Simulation summary

Formula, Case, Method, Remark, "Log10 of the rate constant of crossing the barrier in s⁻¹ (from the adsorbed state, 300 °C)", "Log10 of the rate constant of crossing the barrier in s⁻¹ (from the adsorbed state, 400 °C)"
(101)-oriented alpha-cristobalite SiO2 with a silanol number of 4.9 OH/nm2 (all single silanols), "reaction O-SiMe2Cl* + H2O → O-SiMe2(OH)* + HCl (co-reactant's ligand exchange; following O-H* + SiMe2Cl2 → O-SiMe2Cl* + HCl; the grafted Si is bonded to one O of the surface), 1.63 nm² supercell", transition-state theory on HSE06-D3(BJ)//r²SCAN+rVV10 with a ωB97M-V cluster correction, r2SCAN+rVV10 missed its lab check on barriers; a higher saddle may lie on the way, 1.3, 2.7